First-principles data

When the elementary step AlClI* + * → AlI* + Cl* on Al3Ta(110) with Al termination is calculated with rev-vdW-DF2, the d(Al–Cl) at the transition state for the bond being cleaved is 3.32 Å, the transition-state imaginary-mode wavenumber with immobile slab atoms, sign dropped is 71 cm-1 and the zero-point energy correction to the forward activation energy is -0.01 eV.
When Cl loss from Al(CH3)2Cl* to give Al(CH3)2* and Cl* on the Al-terminated (001) facet of θ-CuAl2 already covered by 10.9 N adatoms per nm² (periodic surface cell of 1.46 square nanometres) is calculated with rev-vdW-DF2 (remark: the surface itself rearranges; may include a further rebuilding of the surface), the d(Al–Cl) at the transition state for the bond being cleaved is 3.30 Å, the transition-state imaginary-mode wavenumber with immobile slab atoms, sign dropped is 43 cm-1, the q_ads(TS), net Bader charge is -0.03 e and the zero-point energy correction to the forward activation energy is -0.02 eV.
When AlClI2_ad → AlI2_ad + Cl_ad on Al-terminated γ-TiAl (110) is calculated with rev-vdW-DF2, the d(Al–Cl) at the transition state for the bond being cleaved is 3.19 Å, the transition-state imaginary-mode wavenumber with immobile slab atoms, sign dropped is 53 cm-1, the q_ads(TS), net Bader charge is -1.50 e and the zero-point energy correction to the forward activation energy is -0.01 eV.
We ran rev-vdW-DF2 on AlCl3(a) → AlCl2(a) + Cl(a) on Al3Sc(111)-Al/Sc and found that its d(Al–Cl) at the transition state for the bond being cleaved is 2.91 Å, its transition-state imaginary-mode wavenumber with immobile slab atoms, sign dropped is 36 cm-1, its q_ads(TS), net Bader charge is -1.25 e and its zero-point energy correction to the forward activation energy is -0.01 eV.